First-principles data

Task: estimate the ωB97M-V//ωB97X-D3(BJ) result for gaseous WCl4(NEtMe) (name: tetrachloro(ethylmethylamido)tungsten) (remark: not checked against measurements).
Answer: adiabatic electron affinity 2.97 eV